DFT results

(V_O + Cl) near the interface of Al0.25Ga0.75N(0001) with overlying Al2O3, 0.8 Å into the amorphous Al2O3 from interface 1, the Ga face, (0001), of Al0.25Ga0.75N against Al2O3 by HISS (remark: one site in one model; not checked against measurements) → chlorine binding energy (positive when bound, relative to the free atom) for a charge-conserving reaction at q = +1 3.01 eV, Cl binding energy Eb (free-atom reference, positive if bound, EF at the Al0.25Ga0.75N CBM) 1.26 eV